gaseous AlBr by PBE0-D3(BJ) → static dipole moment 1.69 D, ε_HOMO -6.93 eV, theoretical HOMO–LUMO energy gap 5.15 eV, zero-point energy (ZPE) 2.2 kJ/mol, standard molar entropy S°_m(298 K) 240 J/(mol K)
rutile (titanium dioxide), point defect Si_O by r2SCAN with HSE06 band edges + a polaron self-interaction correction (remark: a charge may not be stable; an unsure finite-size correction; the host's gap is unsure) → transition level (+3/+6) above E_v 3.29 eV, transition level (+3/+6) below E_c 0.09 eV
e + SiF₂I₂ → F + SiFI₂+ + 2e (dissociative ionization, gas phase) by CCSD(T)//ωB97X-D3(BJ) (remark: not checked against measurements) → thermochemical threshold at 0 K 14.01 eV
bare W(110), reaction W(CO)6 → W(CO)5* + CO*, 1.13 nm² cell by RPBE//r2SCAN+rVV10 (remark: not checked against measurements; other bonds change too) → energy of the adsorbed products relative to the separated reactants, with surface annealing -2.67 eV
α-quartz SiO2 in P3221, interstitial Fe, net spin 4 μB at charge 0 and 3 μB at charge -1 by HISS (remark: the carrier changes its orbital on the way; one vibration describes it poorly; such barriers missed their lab check, and real ones can be far lower) → nonradiative electron capture barrier in the Marcus approximation, charge state 0 before capture 0.01 eV
O vacancy close to the o-Hf₀.₅Zr₀.₅O₂(100)/a-SiO₂ heterointerface, 3.3 Å from interface 2 in a-SiO₂, coordinated by 2 Si by HSE06 hybrid DFT (remark: one site in one model; this method missed its lab check; includes rebonding) → mass-weighted displacement ΔQ between charge states +2 and 0 13.4 amu^½ Å
isolated slab with 6 metal-atom layers built from bulk ferroelectric Pca21 Hf₀.₅Zr₀.₅O₂ in the (100) orientation, c as the polar axis, Hf layers alternating with Zr layers, each surface carrying 3 adsorbed H₂O per 26 Å² by r2SCAN on r2SCAN+rVV10 geometries (remark: not checked against measurements; some molecules are loosely bound and turn easily; sensitive to the arrangement of H) → difference in vacuum energy level, positively poled face minus negatively poled face -1.31 eV
helium–copper neutral-atom pair in isolation, lowest electronic state found, classical scattering, repulsive part of the potential, vs. center-of-mass energy by scalar-relativistic MP2 (remark: not checked against measurements) → elastic momentum-transfer cross section Q_m at 100 eV 1.16 Å², elastic momentum-transfer cross section Q_m at 300 eV 0.561 Å², elastic momentum-transfer cross section Q_m at 1000 eV 0.225 Å², elastic momentum-transfer cross section Q_m at 3000 eV 0.0811 Å²
gallium nitride (GaN), point defect K_Ga, overall spin moment 1 μB when the defect charge is +1, 2 μB when it is 0 by HISS (remark: the spin is unsure; may be a broken-symmetry spin state; such values missed their lab check) → FWHM at 0 K of the luminescence from electron capture by a centre of charge +1 0.43 eV
the reaction CH3C(O)O* → CH2C(O)O* + H* on Rh(111) by rev-vdW-DF2 (remark: this method missed its lab check) → activation energy from the adsorbed reactant 1.02 eV
OH⁺ + SnF + 2e⁻ fragmentation channel of gas-phase SnF(OH) under electron impact by CCSD(T)//ωB97X-D3(BJ) (remark: not checked against measurements) → thermochemical threshold at 0 K 17.09 eV
gaseous Si(NHtBu)(OMe)3 by PBE0-D3(BJ) → d_Si-N (central atom-ligand bond) 1.695 Å, d_Si-O (central atom-ligand bond) 1.630 Å, intrinsic atomic orbital (IAO) charge of the central Si atom 1.74 e, net atomic charge of the central silicon atom by Bader partitioning 3.25 e
MgO bulk in Fm-3m, etch reaction MgO(s) + 2 CH3COOH(g) → Mg(CH3COO)2(g) + H2O(g) by ωB97M-V//r2SCAN+rVV10 (remark: only r2SCAN+rVV10 has a lab check's verdict) → overall reaction energy per atom removed 1.00 eV
Sn-O cleavage by aqueous acetic acid in a Sn(OH)₃-OSn(OH)₃ cluster representing SnO₂, plus 3 explicit H2O, etchant conc. 1 M, route beginning with attachment of the incoming group to the metal by ωB97M-V/SMD//B3LYP-D4 (remark: this method missed its lab check; includes the metal's uptake of water; the metal may hold too few waters; forms with a further bridge, which can be much lower, were left out) → electronic complexation energy (reactant complex minus separated reactants) -129.8 kJ/mol, electronic energy of TS1 (Sn–O bond formation) relative to the isolated reactants -111.8 kJ/mol, INT electronic energy vs. separated reactants (non-water ligand added to metal, target bond unbroken) -173.2 kJ/mol, electronic energy of the second transition state relative to the separated reactants (Sn-O forms and Sn-O breaks) -124.0 kJ/mol, product complex (PC) electronic energy relative to infinitely separated reactants -150.6 kJ/mol
B₄HfIr₃ in P6₃/m, r2SCAN-relaxed structure by PBEsol + Boltzmann transport with a constant mean free path (remark: the same calculation in r2SCAN missed its lab check; so anisotropic that a polycrystal's value can lie far from the mean) → ordinary low-field Hall coefficient R_H for B ∥ a at 295 K (negative for electrons) -6.75 ×10⁻¹⁰ m³/C, ordinary Hall resistivity per unit field ρ_H/B at 295 K for weak B along c (negative for electron-like conduction) 1.89 ×10⁻¹⁰ m³/C, direction-averaged ordinary low-field Hall coefficient R_H at 295 K (negative for electrons) -3.87 ×10⁻¹⁰ m³/C
m-zirconia, point defect La_Zr, charge +1, spin 1, about C1 symmetry, nucleus: Zr with 7 O at 2.03 to 2.45 Å, 2.06 Å from the atom with the most spin by DD-PBE0 on HSE06 geometries (remark: a lower, rearranged state exists) → ⁹¹Zr quadrupole coupling constant C_Q 28.9 MHz, atomic spin population (Voronoi partitioning) -0.015 electrons
a-InGaZnO₄, O atom (of a hydroxyl; neighbours In at 2.14 Å (which has 6 O), Zn at 2.21 Å (6 O); H at 0.981 Å; 0.98 Å from the defect) at interstitial H (charge +1; as a hydroxyl; nearest metals Zn at 2.5 Å, Zn at 2.5 Å, In at 2.6 Å, In at 2.8 Å and In at 3.1 Å), 1 eV broadening, energies calibrated against the measured ZnO peak by r2SCAN with a full core hole (remark: such values missed their lab check; a learned potential made the glass; includes a lasting rearrangement of the glass) → rising-edge energy at 0.25 Mb in the O K-edge absorption spectrum 532.36 eV, O K-edge XAS intensity-weighted average energy (IWAE, 528–548 eV) 538.97 eV, O K-edge NEXAFS peak position (1st of 3) 533.5 eV, position of the 2nd of 3 oxygen K-edge absorption peaks 535.8 eV, energy position of peak 3 of 3 in the O K-edge absorption spectrum 538.4 eV
adsorbed Ti(CH₃)₂ on N/Ti-terminated TiN(100) by RPBE//rev-vdW-DF2 (remark: the same calculation in rev-vdW-DF2 missed its lab check) → E_f [reference phases: Ti(s), CH₄(g), H₂(g)] 2.12 eV
Si vacancy on the Hf/Si-terminated (101) surface of CuAl₂-type Hf₂Si, bulk-terminated, minimum-surface-energy termination by PBEsol + transition-state theory with r2SCAN vibrations (remark: the same calculation in r2SCAN missed its lab check on pure metals' adatoms; this ideal face wouldn't be stable in equilibrium) → log10 of the defect diffusion coefficient along [1̄1̄1] in cm²/s at 300 °C -21.4, log10(δD_s / cm³ s⁻¹) at 100 °C along [1̄1̄1], stoichiometric crystal -58.3, log10(δD_s / cm³ s⁻¹) at 300 °C along [1̄1̄1], stoichiometric crystal -40.9, log10(δD_s / cm³ s⁻¹) at 400 °C along [1̄1̄1], stoichiometric crystal -36.1
diniobium nitride (Nb₂N) in P3̄1m, interstitial Ru diffusion by r2SCAN meta-GGA → QTAIM charge of Ru in the ground-state configuration -1.12 e, local magnetic moment on Ru in the most stable configuration 0.0 μ_B, defect-induced volume change upon relaxation, lowest-energy state 17.7 Å^3, shortest Ru-Nb distance in the lowest-energy state 2.24 Å, shortest Ru-N distance in the lowest-energy state 2.27 Å
a shorted capacitor of wurtzite ZnO (0001) between Ru(0001) electrodes, 8 cation planes thick, hcp Ru strained to fit the film, abrupt single-domain model by RPBE on r2SCAN+rVV10 geometries (remark: the same calculation in HSE06 missed its lab check; carriers spilled into the film in r2SCAN+rVV10, so barriers and fields reflect a pinned band edge, not the interface) → n-type Schottky barrier with polarisation pointing away from the interface -0.78 eV, conduction-band offset from the electrode Fermi level (P toward the interface) 0.18 eV, p-type Schottky barrier with polarisation pointing away from the interface 1.69 eV, φ_Bp at the interface where P points from the film into the electrode 0.73 eV
wurtzite-structure GaN with 16.7% of its cation sites occupied by Sc, (0001) film, in-plane biaxial strain 0%, a single quasi-random Ga₄₀Sc₈N₄₈ configuration by r2SCAN+rVV10 (remark: not checked against measurements) → cell parameter a 3.235 Å, unit-cell parameter c 5.196 Å
monoclinic hafnium oxide, point defect As_O, charge +2, spin 1/2, on the O site with 3 Hf at a mean 2.08 Å, about C1 symmetry, nucleus: As with 1 O at 1.91 Å and 3 Hf at 2.56 to 2.83 Å, part of the defect and with the most spin by r2SCAN on HSE06 geometries (remark: this charge is never the stable one; the isotropic part lacks core polarization; in a test radical the isotropic part was over 25% off the all-electron value) → ⁷⁵As isotropic hyperfine coupling constant a_iso 190 MHz, b(⁷⁵As) (anisotropic hf term, A∥ = a + 2b) 210 MHz
aluminum (Al) in Fm3̄m, point defect P_Al by r2SCAN + defect scattering theory → residual resistivity per atomic percent in the dilute limit 2.44 μΩ cm per at.%